Simulation summary

Crystal	Symmetry	Case	Theory	Remark	Result
c-indium oxide	-	hafnium substitutional on indium next to interstitial oxygen (Hf_In–Oᵢ), charge -1, C1 symmetry, local vibrational mode: the 2nd highest of 5	RPBE at r2SCAN's lattice	its lab check passed, but had no case like this	harmonic frequency calculated in the 80-atom host supercell with one k-point 703 1/cm
holmium-doped Hf₀.₅Zr₀.₅O₂ in the polar Pca2_1 phase, Ho on 12.5% of cation sites with compensating V_O on 3.12% of O sites	-	no applied stress, random alloy modelled by one Hf₁₄Zr₁₄Ho₄O₆₂ SQS, single-domain, axis convention: 1 the longest axis, 3 parallel to P on the fluorite-referenced branch	DFT-LDA	not checked against measurements	d31 4.3 pm/V; d32 -3.8 pm/V; d15 4.9 pm/V; d24 14.2 pm/V
the reaction N2H4* → 2 NH2* on Rh(211) precovered with 2.8 CH2CHCH2 per nm²	-	1.07 nm² cell	harmonic transition-state theory on RPBE//rev-vdW-DF2	-	lg(k_fwd/s⁻¹) at 200 °C 9.7; lg(k_fwd/s⁻¹) at 300 °C 10.3; lg(k_fwd/s⁻¹) at 400 °C 10.8; log10(k_rev/s⁻¹) at 300 °C, per site at unit coverages -2.5
Ta-substituted InGaZnO₄ (R3m, 11.1% of the Ga sublattice, 1.4×10²¹ cm⁻³)	-	crystalline, Ga and Zn in distinct layers, ordered neutral dopants, lattice constants fixed at pristine r2SCAN values, dopant site symmetry m, SOC neglected	HSE06 on r2SCAN geometries	this method missed its lab check; another form is close in energy, and other methods may prefer it	Fermi level relative to the valence band maximum 4.772 eV; shift of the absorption edge to higher energy 1.784 eV; optical (conductivity) effective mass of electrons 0.608 m_0; Drude plasma frequency 2.49 eV
surface reaction CH₃C(O)₂CHC(CH₃)O(ads) → acac(ads) + O(ads) on Pt(111)	-	acac: acetylacetonate	r2SCAN+rVV10//rev-vdW-DF2	the same calculation in rev-vdW-DF2 missed its lab check	forward barrier E_a,fwd, referenced to the adsorbed reactant 0.74 eV
the reaction Al(CH3)2Cl* → Al(CH3)2* + Cl* on Al-terminated Al3Ti(110) precovered with 3.6 N(CH3)2 per nm²	-	1.4 nm² cell	harmonic transition-state theory on rev-vdW-DF2	this method missed its lab check on clean surfaces' barriers; an adsorbed state may be short-lived; the layer rearranges into a higher form than its reference, and a lower one may exist; may be too fast, as any rise to the separated fragments isn't counted	lg(k_fwd/s⁻¹) at 200 °C 6.3; lg(k_fwd/s⁻¹) at 300 °C 7.0; lg(k_fwd/s⁻¹) at 400 °C 7.5
a free-standing (201) film of 8 cation layers cut from antipolar orthorhombic (Pbca) ZrO2	-	indexed on a 10.1 × 5.3 × 5.1 Å cell, with 6 H2O taken up on each face per 75 Å² cell	PBEsol on r2SCAN+rVV10 geometries	not checked against measurements; some molecules are loosely bound and turn easily; sensitive to the arrangement of H	magnitude of the vacuum-level offset between the two faces 0.00 eV
amorphous oxide of In and Ga in the atomic ratio 3:1	-	O atom (neighbours Ga at 1.89 Å (which has 4 O), Ga at 1.99 Å (5 O), In at 2.20 Å (6 O), In at 2.31 Å (7 O); 2.47 Å from the defect) at interstitial H (charge -1; as H on metal; nearest metals Ga at 1.7 Å, In at 2.0 Å, Ga at 2.6 Å, In at 3.6 Å and Ga at 3.7 Å)	r2SCAN ΔSCF	not checked against measurements; a learned potential made the glass; usually not the lowest form at this charge; without the cell's charged background, about 0.2 eV higher per unit of positive charge	E_B(O 1s) − ⟨E_B(O 1s, defect-free film)⟩ -0.08 eV
the aqueous cleavage of the Si-O bond of Si(OH)3-OSiH3 (a cluster model of SiO2) by H3PO4	-	4 further explicit waters, etchant at 1 mol/L, associative path	ωB97M-V/C-PCM//B3LYP-D4	this method missed its lab check	relative Gibbs energy of the pre-reactive complex (25 °C, separated reactants as zero) 26.2 kJ mol⁻¹; ΔG of the adduct intermediate with respect to the separate reactants at 25 °C 52.7 kJ mol⁻¹; ΔG(TS2, Si–O cleavage + H transfer) vs. separated reactants at 25 °C 75.9 kJ mol⁻¹; ΔG of the product complex vs. separated reactants (25 °C) 26.5 kJ mol⁻¹
transition state for O penetration into the Sc-terminated ScSi(010) surface	-	axes c < a < b, 1.7 O atoms/nm², between its most stable site on the surface and that up to 2.15 Å deep	rev-vdW-DF2	run without spin, though it may be magnetic	height of O relative to the top atomic plane of the clean surface -1.27 angstrom; r(O–nearest Si) 1.73 angstrom; r(O–nearest Sc) 1.94 angstrom; Bader effective charge of O -1.47 e
HfSiO4	I41/amd	F on O's site next to Y on Hf's site, charge +1, spin 1/2, about Cs symmetry, nucleus: Y with 7 O at 2.16 to 2.45 Å and 1 F at 2.30 Å, part of the defect, 2.45 Å from the atom with the most spin	PBEsol on HSE06 geometries	-	Voronoi atomic spin population ρ -0.003 electrons
alpha-quartz germanium dioxide	-	oxygen monovacancy (V_O), total spin moment of 0 μB in the +2 charge state and 1 μB in the +1 charge state	DD-r2SCAN	one charge is never the lowest (negative U); an unsure charge correction; such values missed their lab check	Franck-Condon photoionization energy for electron release from charge +1 5.85 eV; vertical luminescence energy for valence-band hole capture, initial defect charge +1 1.97 eV
amorphous InGaZnO₄ quenched at 3 K/ps	-	O atom (bonded to 1 In, 1 Ga and 1 Zn at 1.84 to 2.20 Å) (the lower in coupling of 2 such), no defects, quench #6	r2SCAN meta-GGA	such values missed their lab check; a learned potential made the glass; the sign means little, as η is near 1	nuclear quadrupole coupling constant C_Q of ¹⁷O -2.97 MHz; quadrupolar asymmetry parameter η_Q 0.95
HfZrO4	Pc	W on Hf's site next to a vacancy of Zr, polar orthorhombic phase, Hf and Zr in alternate (001) planes, charge -3, spin 1/2, about C1 symmetry, nucleus: O with 1 W at 1.94 Å, 1 Zr at 2.21 Å and 1 Hf at 2.24 Å, 1.94 Å from the atom with the most spin	HSE06 hybrid DFT	-	¹⁷O HFC principal value A_ii (lowest in magnitude) 8.94 MHz; ¹⁷O principal hyperfine coupling constant (middle by magnitude) 9.48 MHz; ¹⁷O HFC principal value A_ii (greatest in magnitude) -17.9 MHz; core correction A_1c to the ¹⁷O Fermi-contact hyperfine coupling 5.10 MHz
(101) surface of α-cristobalite SiO₂ with 4.9 chlorine atoms per square nanometer	-	etch step (*O)SiCl3 + Cl2(g) → *OCl + SiCl4(g) (Cl2 breaking the last Si-O back bond; once the site has reacted with 2 HCl), 1.63 nm² surface cell	HSE06-D3(BJ)//r2SCAN+rVV10 with a CCSD(T) cluster correction	not checked against measurements	pre-reaction adsorption energy (negative = favorable) -0.27 eV; net energy change from isolated reactants to isolated products 1.55 eV; final-state energy relative to the separated reactants (products still adsorbed) 1.21 eV; desorption energy E_des of the volatile product 0.34 eV
Si-O bond-breaking step in wet etching of low-k OSG (modeled by the Si(OSiH₃)(CH₃)₂-OSiH₃ cluster) by H₃PO₄ plus H₃O⁺ in water	-	3 additional explicit water molecules, 1 M preassociated etchant, associative pathway	ωB97M-V/SMD//B3LYP-D4	this method missed its lab check	ΔE_el(separated reactants → reactant complex) -43.1 kJ mol⁻¹; E_el(TS1) − E_el(separated reactants) for Si–O bond formation with H transfer 15.0 kJ mol⁻¹; E_el(adduct intermediate) − E_el(separated reactants) 1.5 kJ mol⁻¹; ΔE(TS2, Si–O cleavage + H transfer) vs. separated reactants 2.6 kJ mol⁻¹; E_el(product complex) − E_el(separated reactants) -44.1 kJ mol⁻¹
reaction Si3H8* → SiH3SiH2* + SiH3* on Si-terminated IrSi(011) (axes b < a < c) precovered with 7.6 Si per nm²	-	surface cell area 1.57 nm²	rev-vdW-DF2	this method missed its lab check on clean surfaces' barriers; it binds differently on the clean surface; the clean surface's value is doubtful	TS energy shift, covered minus clean surface, gas-referenced 0.66 eV
reaction AlH(MeCp)* → AlH* + (MeCp)* on Al-terminated D023-ZrAl3(110)	-	-	harmonic transition-state theory on rev-vdW-DF2	this method missed its lab check on barriers	lg(k_fwd/s⁻¹) at 200 °C 7.3; lg(k_fwd/s⁻¹) at 300 °C 8.3; lg(k_fwd/s⁻¹) at 400 °C 9.0; log10(k_rev/s⁻¹) at 300 °C, per site at unit coverages 9.6
BN monolayer on a polar CuBiP₂Se₆ monolayer	-	polar layer strained into a √7×√7 on 1×1 coincidence cell at 19° rotation, its side without copper facing BN and its dipole pointing the opposite way	optB86b-vdW	not checked against measurements; sensitive to the choice of valence shells	interlayer BE 18.57 meV/Å^2; interlayer gap Δz between the interfacial atomic planes 3.440 angstrom
sapphire (alumina)	-	hafnium substitutional on aluminum next to a lanthanum substitutional on aluminum (Hf_Al–La_Al), charge 0, spin 1/2, about C3 symmetry, nucleus: La with 9 O at 2.16 to 2.98 Å, part of the defect, 3.0 Å from the atom with the most spin	PBEsol on HSE06 geometries	-	Voronoi atomic spin population ρ 0.183 electrons
a-InGaZnO (In:Ga:Zn = 2:3:1)	-	O atom (bonded to 1 In and 2 Ga; 3.38 Å from the defect) at an O vacancy holding two H (charge +2; as one H on metal and a hydroxyl; the missing O was bonded to 2 In and 2 Ga; nearest metals Ga at 1.9 Å, Ga at 2.4 Å, In at 2.5 Å, In at 3.0 Å and In at 3.4 Å)	r2SCAN meta-GGA	such values missed their lab check; a learned potential made the glass	nuclear quadrupole coupling constant C_Q of ¹⁷O 5.07 MHz; quadrupolar asymmetry parameter η_Q 0.13
wurtzite ZnO	P63mc	As on O's site, net spin 1 μB at charge +2 and 2 μB at charge +1, in a metastable form at charge +2	HSE06 hybrid DFT	one charge is never the lowest (negative U); a lower electronic state was found; such values missed their lab check	PL FWHM (0 K, electron capture, initial charge +2) 0.36 eV
gas-phase dissociation Ti(SiMe3)(OMe)3⁺ (rearranged) → Ti(OMe)3⁺ + SiMe3	-	-	ωB97M-V//ωB97X-D3(BJ)	not checked against measurements	dissociation energy at 0 K 3.53 eV
amorphous Ga-Zn oxide (Ga:Zn = 5:1)	-	O atom (bonded to 3 Ga; 1.65 Å from the defect) at interstitial H (charge -1; as a hydroxyl; nearest metals Ga at 2.3 Å, Ga at 2.5 Å, Ga at 2.6 Å, Zn at 2.7 Å and Ga at 2.9 Å)	r2SCAN meta-GGA	not checked against measurements; a learned potential made the glass; metals trap two of the electrons; without the cell's charged background, about 0.2 eV higher per unit of positive charge; with the core hole its sign may differ	initial-state chemical shift of the O 1s binding energy from its mean in the defect-free film 0.04 eV; initial-state contribution to the O 1s binding energy shift, referenced to the same atom with no defect present 0.34 eV
diamond (carbon)	-	substitutional copper dopant (Cu_C), charge state -1, 2 unpaired electrons	PBEsol (partly with r2SCAN force constants) + T-matrix	not checked against measurements; leaves out scattering by the defect's spin or reorientation; rough, as its spin state depends on the k-points	lowest resonant phonon-scattering frequency, sharp or broad, from the scattering phase shifts 5.9 THz
a-InGaZnO (In:Ga:Zn = 1:4:1)	-	O atom (bonded to 2 Ga and 1 Zn; 3.69 Å from the defect) at an O vacancy holding one H (charge -1; as H on metal; the missing O was bonded to 3 Ga; nearest metals Ga at 1.7 Å, Ga at 1.7 Å, Ga at 1.7 Å, Ga at 3.5 Å and Ga at 3.7 Å)	HSE06 on r2SCAN geometries	such values missed their lab check; a learned potential made the glass; metals trap two of the electrons, and in HSE06 such forms are almost never as stable as charge +1	nuclear quadrupole coupling constant C_Q of ¹⁷O 4.82 MHz
surface decomposition of SiF₂N(CH₃)₂* to SiFN(CH₃)₂* + F* on the Si termination of Mo₅Si₃(110)	-	-	rev-vdW-DF2	not checked against measurements	ΔE_rxn (species adsorbed separately) 0.48 eV
one Sb atom adsorbed on Si(111) with each topmost Si atom capped by a single F	-	-	r2SCAN+rVV10	an idealized termination	minimum adatom–F distance at the TS of the lowest-barrier hop 3.52 angstrom; adatom height at the transition state of the easiest hop, relative to the clean surface's outermost atom 2.98 angstrom; Bader charge in the transition state (TS) of the easiest hop 0.05 e; Hirshfeld spin moment (absolute value) of the diffusing adatom at the top of the lowest hopping barrier 2.90 μB
mercury-doped InSb (F-43m) with a dopant concentration of 4.5×10²⁰ atoms/cm³ (3.12% of the indium replaced)	-	periodically repeated neutral impurity, at the pure host's r2SCAN+rVV10 lattice constants, SOC not included	HSE06 on r2SCAN geometries	not checked against measurements	carrier group velocity at the Fermi surface divided by that of the pristine host band, corrected for the array's zone folding 1.01; band-unfolding weight on the Fermi surface 93 %; projection of the band onto Hg atoms at the Fermi surface 2.1 %; fraction of the band on the replaced host atom prior to doping, at the Fermi surface 0.6 %
α-germanium telluride	R3m, rhombohedral	oxygen substitutional on tellurium (O_Te)	r2SCAN+rVV10	-	Bader charge of the O atom in charge state -3 -1.29 e; Bader charge of the O atom in charge state -4 -1.31 e
aqueous-phase scission of the molybdenum–oxygen bond in MoO₂(OH)-OMoO₂OH (a molecular model for MoO₃) by H₃PO₄	-	3 additional explicit water molecules, 1 M etchant, pathway in which the metal first binds the incoming group	ωB97M-V/C-PCM//B3LYP-D4	this method missed its lab check; the metal has fewer neighbors than in many solids, so may react far more easily than its film; the metal may hold too few waters; ωB97M-V's barriers on metals are below measured ones; forms with a further bridge, which can be much lower, were left out	maximum Gibbs energy rise from the reactants or any minimum to a later transition state at 25 °C 43.4 kJ mol⁻¹; log10 of the per-bond transition state theory rate in s⁻¹ at 25 °C in 1 M etchant 5.2
Hf₀.₅Zr₀.₅O₂:(Ba,W) in the polar Pca2₁ phase, on 6.25% and 6.25% of cation sites respectively	-	zero stress, single Hf₁₄Zr₁₄Ba₂W₂O₆₄ SQS, homogeneous polarization switching via the tetragonal phase	r2SCAN+rVV10	the tetragonal structure is distorted	volume per cation site at the transition state 34.88 Å3; calculated bandgap energy (at the transition state) 3.03 eV